First-principles data

crystal  symmetry  system  method  result
AgCrO2  No. 63  -  PBEsol+DMFT  largest lasting moment of a d shell in the paramagnet 2.881 μB; largest instantaneous moment of a d shell 3.034 μB
GaBNSb  P3m1  +3.6% biaxial strain in the (0001) plane, other dimensions held  r²SCAN  mean distance to the nearest neighbour 1.890 Å; shortest distance from B to its first shell of neighbours 1.557 Å; longest distance from B to its first shell of neighbours 1.557 Å